DFT results

When a Ga atom (neighbours O at 1.79, 1.81, 1.85 and 1.86 Å; nearest metal In at 2.88 Å) in amorphous InGaZnO4 with a low mass density of 5.24 g cm⁻³ (pristine, quenched model 6) is calculated with HSE06 ΔSCF on r2SCAN geometries (remark: not checked against measurements; a learned potential made the glass), the EB(Ga 2p) − ⟨EB(Ga 2p, defect-free film)⟩ is -0.33 eV.